At the ωB97X-D3(BJ) level, the transition state of the gas-phase protolysis NbH3Cp2 + HCl → NbH2Cp2Cl + H2 (singlet path) shows a r_H–H (bond being formed) of 0.78 Å and a Mayer bond-order index for the developing H-H bond of 0.81.

According to ωB97X-D3(BJ), the gas-phase protonolysis TS for SiH₂Cl₂ + HBr → SiHBrCl₂ + H₂ (singlet path) has a r_H–H (bond being formed) of 0.92 Å and a Mayer bond-order index for the developing H-H bond of 0.44.